Within DFT (PBE), B$_{2}$Co$_{3}$Gd (#191) is found to have a mass per unit volume of 8.97 g cm⁻³, an energy relative to competing phases of -9 meV/atom, a cohesive energy (E$_{coh}$) of 5.67 eV atom⁻¹ and an electronic DOS g(E$_{F}$) of 0.57 per eV per atom. cesium trichlorochromate(II) (CsCrCl$_{3}$) (#15) was studied in DFT (PBE), where its mass per unit volume equals 3.21 g cm⁻³, its energy relative to competing phases equals 56 meV/atom and its cohesive energy (E$_{coh}$) equals 3.28 eV atom⁻¹. Within r²SCAN+U, MnO$_{6}$RuV (#149) is found to have a mass per unit volume of 5.38 g cm⁻³, an energy relative to competing phases of 67 meV/atom and an electronic DOS g(E$_{F}$) of 0.03 per eV per atom. Within r²SCAN+rVV10, potassium tetrabromoindate (KInBr$_{4}$) (#52) is found to have a mass per unit volume of 3.80 g cm⁻³, an energy relative to competing phases of -3 meV/atom and a cohesive energy (E$_{coh}$) of 2.92 eV atom⁻¹. dirubidium chromium tetrachloride (Rb$_{2}$CrCl$_{4}$) (#64) was studied in r²SCAN+U, where its mass per unit volume equals 2.92 g cm⁻³ and its energy relative to competing phases equals -21 meV/atom. In experiments on Rb2CrCl4 (phase not stated), the density is 2.91 g/cm³. SrReO3 (Imma) was studied in DFT (r2SCAN), where its mass per unit volume equals 8.55 g cm⁻³ and its cohesive energy (E$_{coh}$) equals 5.88 eV atom⁻¹. BIn$_{2}$Pt$_{8}$ (#123) was studied in DFT (r2SCAN), where its mass per unit volume equals 17.74 g cm⁻³, its energy relative to competing phases equals 52 meV/atom, its cohesive energy (E$_{coh}$) equals 5.47 eV atom⁻¹ and its electronic DOS g(E$_{F}$) equals 0.68 per eV per atom. I$_{6}$PtSn (#148) was studied in r²SCAN+rVV10, where its mass per unit volume equals 6.17 g cm⁻³, its energy relative to competing phases equals 83 meV/atom and its cohesive energy (E$_{coh}$) equals 2.53 eV atom⁻¹. Within r²SCAN+rVV10, CdI2-type hafnium(IV) selenide is found to have a mass per unit volume of 7.38 g cm⁻³, an energy relative to competing phases of -212 meV/atom and a cohesive energy (E$_{coh}$) of 5.58 eV atom⁻¹. Experiment gives it a density of 7.46 g/cm³. Within DFT (r2SCAN), Ca6MgHg2 (I4/mcm) is found to have a mass per unit volume of 3.66 g cm⁻³, an energy relative to competing phases of 34 meV/atom, a cohesive energy (E$_{coh}$) of 1.97 eV atom⁻¹ and an electronic DOS g(E$_{F}$) of 0.80 per eV per atom. C$_{3}$SbTa$_{5}$ (#164) (no spin) was studied in r²SCAN+rVV10, where its mass per unit volume equals 13.41 g cm⁻³, its cohesive energy (E$_{coh}$) equals 8.12 eV atom⁻¹ and its electronic DOS g(E$_{F}$) equals 0.292 per eV per atom. MgVO2(OH)2 (P21212) was studied in r²SCAN+D3, where its mass per unit volume equals 3.66 g cm⁻³ and its energy relative to competing phases equals 16 meV/atom. Within DFT (PBE), Fe$_{6}$Ge$_{4}$Mg (#166) is found to have a mass per unit volume of 7.40 g cm⁻³, an energy relative to competing phases of 35 meV/atom, a cohesive energy (E$_{coh}$) of 4.28 eV atom⁻¹ and an electronic DOS g(E$_{F}$) of 0.85 per eV per atom. C$_{4}$CuRbSr (#160) was studied in DFT (r2SCAN), where its mass per unit volume equals 2.46 g cm⁻³, its energy relative to competing phases equals 329 meV/atom and its cohesive energy (E$_{coh}$) equals 5.02 eV atom⁻¹. Bi$_{2}$BrClTe$_{2}$ (#6) was studied in r²SCAN+D3, where its mass per unit volume equals 6.37 g cm⁻³ and its energy relative to competing phases equals 2 meV/atom. Co$_{2}$Cs$_{3}$Fe$_{2}$O$_{8}$ (#1) was studied in r²SCAN+U, where its mass per unit volume equals 4.38 g cm⁻³ and its energy relative to competing phases equals 44 meV/atom.